Simulation summary

Al1 In3 N4 O4 Zn4 [P1, #1] by MACE-MPA-0 (machine-learned potential) -> transverse sound velocity vt of the polycrystalline aggregate 2.806 km/s, ΘD (elastic) 392.9 K
Mo2 Se8 Ta1 W1 [Imm2, #44], Sc replacing Mo, 1-in-4 replacement by rev-vdW-DF2 (remark: doubtful: it includes the strain energy of another functional's geometry) -> energy of substitution -0.4 eV